Computed values

GaTlF4 (space group C2/c) was studied in r²SCAN, where its theoretical least direct gap with spin-orbit coupling equals 4.59 eV.

AcCaPH2 (space group Cmcm) was studied in r²SCAN, where its theoretical least direct gap with spin-orbit coupling equals 1.13 eV.

Within r2SCAN+rVV10, CaGeI4 (space group C2/m) is found to have a theoretical least direct gap with spin-orbit coupling of 2.56 eV.

ordered Rb2Te0.8S0.2 (space group I4/m) was studied in r2SCAN+rVV10, where its theoretical least direct gap with spin-orbit coupling equals 2.14 eV.

Within r²SCAN, AuLaO (space group R-3m) is found to have a theoretical least direct gap with spin-orbit coupling of 1.53 eV.

Li2Th(AsO4)2 (space group P21/c) was studied in r²SCAN, where its theoretical least direct gap with spin-orbit coupling equals 5.03 eV.

Within r2SCAN+rVV10, SbF3 (space group C2/m) is found to have a theoretical least direct gap with spin-orbit coupling of 5.08 eV.

PtCuTlCl6 (space group P312) was studied in r2SCAN+rVV10, where its theoretical least direct gap with spin-orbit coupling equals 0.14 eV.

Within r2SCAN+rVV10, LaLiNa2I6 (space group R3) is found to have a theoretical least direct gap with spin-orbit coupling of 3.18 eV.

Li3IBr2 (space group Cc) was studied in r2SCAN+rVV10, where its theoretical least direct gap with spin-orbit coupling equals 4.81 eV.

Y5O10Te2Cl3 (space group C2/m) was studied in r²SCAN, where its theoretical least direct gap with spin-orbit coupling equals 4.12 eV.

Within r2SCAN+rVV10, LiTlCdSe3 (space group Cm) is found to have a theoretical least direct gap with spin-orbit coupling of 0.84 eV.

Within r²SCAN, Ac2H2SeS (space group P-3m1) is found to have a theoretical least direct gap with spin-orbit coupling of 2.97 eV.

TlAgBaI4 (space group P21/m) was studied in r2SCAN+rVV10, where its theoretical least direct gap with spin-orbit coupling equals 2.73 eV.

Within r2SCAN+rVV10, Sn2Na2CsCl7 (space group Imm2) is found to have a theoretical least direct gap with spin-orbit coupling of 1.68 eV.

HfGaF5 (space group C2/c) was studied in r²SCAN, where its theoretical least direct gap with spin-orbit coupling equals 4.44 eV.

ordered Tl2Te0.5Se0.5 (space group P2_1/m) was studied in r2SCAN+rVV10, where its theoretical least direct gap with spin-orbit coupling equals 0.72 eV.

Within r2SCAN+rVV10, AlInBa2Te5 (space group Cmc2_1) is found to have a theoretical least direct gap with spin-orbit coupling of 0.82 eV.

Within r2SCAN+rVV10, Sn2KRb2Cl7 (space group C2/m) is found to have a theoretical least direct gap with spin-orbit coupling of 2.89 eV.

Within r2SCAN+rVV10, C15H14N2O5W (space group P21) is found to have a theoretical least direct gap with spin-orbit coupling of 2.65 eV.

Within r2SCAN+rVV10, TaBaNaSe4 (space group P2_1/m) is found to have a theoretical least direct gap with spin-orbit coupling of 2.12 eV.

Within r2SCAN+rVV10, Ac2LaTl3Te6 (space group C2/m) is found to have a theoretical least direct gap with spin-orbit coupling of 1.83 eV.

BiMgBaH (space group P3m1) was studied in r2SCAN+rVV10, where its theoretical least direct gap with spin-orbit coupling equals 1.71 eV.

Within r²SCAN, HfURb2O6 (space group Fm-3m) is found to have a theoretical least direct gap with spin-orbit coupling of 1.93 eV.

Within r²SCAN, NbRbTeO6 (space group Imma) is found to have a theoretical least direct gap with spin-orbit coupling of 3.34 eV.

Within r²SCAN, SrAu2S4O16 (space group C2/m) is found to have a theoretical least direct gap with spin-orbit coupling of 2.37 eV.

HgCeSr2S5 (space group Cmc2_1) was studied in r2SCAN+rVV10, where its theoretical least direct gap with spin-orbit coupling equals 0.63 eV.

HgSO4 (space group Pmn2_1) was studied in r²SCAN, where its theoretical least direct gap with spin-orbit coupling equals 2.42 eV.

Within r2SCAN+rVV10, HgLiRbTe2 (space group I-4m2) is found to have a theoretical least direct gap with spin-orbit coupling of 0.83 eV.

Within r2SCAN+rVV10, K2TeBr4 (space group I4/mmm) is found to have a theoretical least direct gap with spin-orbit coupling of 2.02 eV.

PtKCsSe2 (space group Imm2) was studied in r2SCAN+rVV10, where its theoretical least direct gap with spin-orbit coupling equals 1.84 eV.

BiLa3O4Se3 (space group Amm2) was studied in r²SCAN, where its theoretical least direct gap with spin-orbit coupling equals 1.66 eV.